Calculations on VMoF8 [P21/c] with r²SCAN+U+rVV10 (remark: the magnetic order is undecided) yield a magnetic moment per atom of 0.00 μB per atom. Calculations on GeNiO5Pt [Cc, no. 9] with r²SCAN+U yield a ΔE_f of -1.25 eV per atom. Calculations on ordered AlAs0.8P0.2 [P2_1, no. 4] with r²SCAN+rVV10 yield a ΔE_f of -0.62 eV per atom. With r²SCAN, we obtain for AlBe2N4P [I-42m, no. 121] a bulk modulus B_0 of 233 GPa. Calculations on a (01-11)-oriented surface of I2KRb2 [P3m1, no. 156] with r²SCAN+rVV10 yield a surface energy of 0.18 J m⁻². With linear response in r²SCAN, we obtain for BBeMo [P6_3/mmc, no. 194] an EPC constant λ calculated with r2SCAN of 0.31. With r²SCAN+rVV10, we obtain for Ge2Se4Ta [P3, no. 143] a ΔE_f of -0.51 eV per atom. Calculations on As4WZn3 [P-1, no. 2] with r²SCAN+rVV10 yield a volume of 19.2 Å³ per atom. With r²SCAN, we obtain for CsMnSe2 [I-4m2, no. 119] a magnetic moment per atom of 1.00 μB per atom. With r²SCAN, we obtain for Co3Ge [P63/mmc] a volume of 11.3 Å³ per atom. With HSE06, we obtain for Fe2O5P [P4_122, no. 91] an average altermagnetic spin splitting (HSE06) of 0.358 eV. With r²SCAN+U, we obtain for CrMoO4 [I4_1md, no. 109] a rigidity modulus of 113 GPa and an E-modulus of 291 GPa. Calculations on P4Sn3Zn3 [P-42_1m, no. 113] with r²SCAN+rVV10 yield a mass per unit volume of 4.86 g/cm³, a decomposition energy ΔE_d (compound minus competing phases) of 39 meV per atom, an E_coh per atom of 3.15 eV per atom and an electronic density of states at the Fermi level N(E_F) of 0.01 per eV per atom. Calculations on La5Mn3N8 [P4/mmm, no. 123] with r²SCAN yield a mass per unit volume of 6.55 g/cm³, a decomposition energy ΔE_d (compound minus competing phases) of 54 meV per atom, an E_coh per atom of 5.41 eV per atom and an electronic density of states at the Fermi level N(E_F) of 0.17 per eV per atom. Calculations on calcite-type CO3Sr with r²SCAN yield a magnetic moment per atom of 0.00 μB per atom. Calculations on Bi2Se3 [C2/m] with r²SCAN+D4 yield a calculated E_g^dir of 0.73 eV. In experiments on Bi2Se3 (rhombohedral, R-3m), the band gap is 0.3 eV (single crystal). With r²SCAN, we obtain for HLi3O5W [P1, no. 1] a bulk modulus B_0 of 69 GPa. With a learned potential, on a structure that the potential relaxed and DFT didn't, we obtain for Mg2MnAl3 [P63/mmc] a MLIP-relaxed volume (no DFT relaxation) of 17.48 Å³ per atom, an E_f (MLIP energy and geometry, not DFT-relaxed) of -0.074 eV per atom and a ML-potential decomposition energy (negative if stable, structure relaxed by the potential and not by DFT) of 80 meV per atom. With r²SCAN+rVV10, we obtain for O2TeZn3 [P1, no. 1] a maximum on-site magnetic moment of 0.12 Bohr magnetons, a saturation magnetization of 0.01 T and a magnitude of the spin polarisation P at the Fermi energy of 28 %. Calculations on Cu2GeO4 [I4_1/a, no. 88] with r²SCAN+U+rVV10 (remark: not an altermagnet) yield a transport spin polarization for the optimal current direction of 0.00 %, a max. AM spin splitting of 0.00 eV and an average altermagnetic spin splitting of 0.000 eV. With r²SCAN+rVV10, we obtain for Bi2NiS5 [P-1, no. 2] a mass per unit volume of 5.60 g/cm³, a decomposition energy ΔE_d (compound minus competing phases) of 118 meV per atom and an E_coh per atom of 3.51 eV per atom. Calculations on Zr2MoN3 [Cmcm] with r²SCAN yield a mass per unit volume of 7.87 g/cm³, a decomposition energy ΔE_d (compound minus competing phases) of 97 meV per atom and an electronic density of states at the Fermi level N(E_F) of 0.32 per eV per atom. Calculations on Al4B8Mn8O24PoS [P-42m, no. 111] with r²SCAN+U yield a ΔE_f of -2.51 eV per atom. With G₀W₀@HSE06 with spin-orbit coupling, we obtain for As6Ge5PoZn4 [F-43m, no. 216] (start: HSE06) a class margin from G₀W₀ quasiparticle energies of 0.85 eV, a signed inversion gap at the G0W0 level (negative when bands are inverted) of -0.85 eV and a lasting inversion energy E_inv at the G_0W_0 level of -0.85 eV. With r²SCAN+U+rVV10, we obtain for Fe3In4MnO12 [P2_1/m, no. 11] a mass per unit volume of 6.21 g/cm³ and a decomposition energy ΔE_d (compound minus competing phases) of 7 meV per atom. Calculations on Bi2Cs3Se6Y [C2/m, no. 12] (light: 520, lifetime: 1, gap: HSE06, bands: semilocal) with AMSET (on r²SCAN's bands) yield an electron mobility μ_n in the solar cell of 9.0 cm² V⁻¹ s⁻¹ and a hole mobility μ_p in the solar cell of 6.8 cm² V⁻¹ s⁻¹. With r²SCAN, we obtain for As6Mo2SnSr [P-3m1, no. 164] a ΔE_f of -0.17 eV per atom. Calculations on SiSn2Te6 [P-1, no. 2] with r²SCAN+rVV10 yield a volume of 31.9 Å³ per atom. Calculations on LaNbS6Sc2 [Cm, no. 8] with r²SCAN+rVV10 yield a ΔE_f of -2.04 eV per atom. Calculations on ClF3 [Pnma, no. 62] with r²SCAN yield a mass per unit volume of 2.58 g/cm³, a decomposition energy ΔE_d (compound minus competing phases) of -59 meV per atom and an E_coh per atom of 1.65 eV per atom. Measurements on ClF3 (Pnma) find a density of 2.53 g/cm³ (solid, 153 K). With r²SCAN+rVV10, we obtain for CdSb2SeSnZn [P3m1, no. 156] a magnetic moment per atom of 0.00 μB per atom. Calculations on Bi2HfMnS6 [C2/m, no. 12] with r²SCAN yield a magnetic moment per atom of 0.00 μB per atom.